Computed values

With DFT-HSE06, we obtain for a Si vacancy defect neighboring a F-for-C substitution (v_Si–F_C) in 4H-SiC [P63mc] (4H polytype, charge 0, spin 1/2, on the hexagonal site of C and the quasi-cubic site of Si, about C1 symmetry, nucleus: C with 3 Si at 1.78 to 1.80 Å, 3.34 Å from the atom with the most spin) a smallest-magnitude principal component of the carbon-13 HFC tensor of 23.5 MHz, a ¹³C hyperfine principal value A2 (intermediate in magnitude) of 23.6 MHz, a largest-magnitude principal value of the ¹³C hyperfine tensor of 67.5 MHz and a core spin-polarisation contribution to the ¹³C Fermi contact term of -16.5 MHz. With r2SCAN+rVV10, we obtain for the etch step (*O)3Si(OSi(CH3)3) + HCl(g) → (*O)2SiCl(OSi(CH3)3) + *OH (HCl breaking the Si-O back bond) on TMS-functionalized amorphous SiO2 with 2.1 O-TMS groups/nm² and 2.1 OH groups/nm² (Si site, reactant r(Si-O) = 1.59, 1.61, 1.65, 1.65 Å, rupture of the 1.65 Å bond, A_cell = 1.45 nm²) (remark: one patch of a glass that a learned potential made; one site of one small amorphous model) a Si-Cl distance at the transition state (a bond that the reaction forms) of 2.43 Å, a O-H distance at the transition state (a bond that the reaction forms) of 1.00 Å, a scissile Cl–H bond length in the transition structure of 1.96 Å and a scissile Si–O bond length in the transition structure of 2.00 Å. With DFT-HSE06, we obtain for a vacancy of O next to a vacancy of Zn in InGaZnO4 [P2/m] (Ga and Zn ordered in rows, charge +1, spin 1/2, on the O site with 2 Ga and 2 Zn at a mean 1.99 Å, about C1 symmetry, nucleus: O with 2 Ga at 1.84 Å and 1 Zn at 2.20 Å, 3.01 Å from the atom with the most spin) a site-projected net spin of p character (PAW sphere) of 0.040 electrons. Calculations on Ta at the Σ5 (001) twist grain boundary in fcc Rh (1.38 solute atoms per nm²) with RPBE (remark: the same calculation in r2SCAN missed its lab check) yield a solute segregation energy from its most stable site in bulk Rh to the most favourable segregation site (negative for exothermic segregation) of -0.17 eV. Calculations on Ni(CH3C(O)CHC(CH2)O) adspecies on the (111) surface of Ni/Si-terminated NiSi with rev-vdW-DF2 yield a nearest-neighbour Ni_ads–Si_surf distance of 2.25 Å, a shortest bond from adsorbate Ni to surface Ni of 2.52 Å, a nearest-neighbour C_ads–Si_surf distance of 1.98 Å, a nearest-neighbour O_ads–Si_surf distance of 1.72 Å, a largest C-C bond length inside the adsorbate of 1.51 Å and a longest C–O bond in the adsorbed species of 1.33 Å. Calculations on substitutional Cl on the O site in amorphous In-Zn-O (In:Zn = 1:1) (replacing O that was bonded to In at 2.10, 2.14, 2.17 and 2.18 Å, Fermi energy at the conduction band edge, with respect to ½Cl2 and ½O2) with DD-PBE0 (remark: a learned potential made the glass; not checked against measurements; one site in one model; includes a lasting rearrangement of the glass) yield a ΔEf (charge -1) of 4.02 eV. Calculations on a surface Co atom (bonded to 7 Si, and to Ti of the adsorbate; 0.6 Å below the adsorbate-free surface's top heavy atom) beside intact adsorbed Ti(NMe2)4 on bare CoSi2(111), ending in a Si-Co-Si trilayer (coverage 0.91 per nm²) with RPBE ΔSCF on r2SCAN+rVV10 geometries (remark: its lab check passed, but had no case like this) yield a ΔEB(Co 2p3/2) relative to the substrate line of -0.19 eV. With DFT-HSE06, we obtain for the O interstitial neighboring a C-for-N substitution (O_i–C_N) in β-Si3N4 [P63/m] (most favourable atomic arrangement for each defect charge) (remark: not checked against measurements) a relaxation volume ΔV_rel of the 0 charge state of 5.0 Å^3.